Computed values

Cu4AgSm (F-43m, #216), Pb substituting for Ag, 1 in every 4 substituted by DFT-PBEsol (remark: not the ground state) → net spin magnetisation per cell 23.17 μ_B, largest atomic spin magnetic moment 5.463 μ_B
ordered TaAs0.5P0.5(010) surface (Imm2, #44), film thickness 3.4 Å by DFT-PBE → conduction band minimum below the vacuum level 4.74 eV
Sn4P3(10-11) surface (R-3m, #166), film thickness 3.5 Å by DFT-PBE → surface energy per unit area 0.40 J m-2
hcp Ag(0001) surface (P6_3/mmc, #194), film thickness 11.8 Å by MS2 → near-Fermi-level density of states (DOS, window half-width ≈ 0.2 eV) 0.299 states/eV per atom